First-principles data

We ran r2SCAN+rVV10 on the reaction Sn-O + H2O → Sn-OH + H-O of one molecule with one Sn-O bond in a-SnO2 (Sn–O site (1.97 Å, chosen for a low product energy), product: attacked Sn bonded to 5 O, leaving O to 2 Sn, angle 142° relative to the bond) (remark: a learned potential made the glass; other bonds change too; the attacked bond doesn't fully break) and found that its Sn–O distance (attacked atom to leaving atom) is 2.09 Å, its distance of the molecule's oxygen atom from the attacked tin atom is 2.13 Å, its interatomic distance between the reacting molecule's O and the migrating H is 3.52 Å and its O···H distance (leaving atom to transferred atom) is 1.02 Å.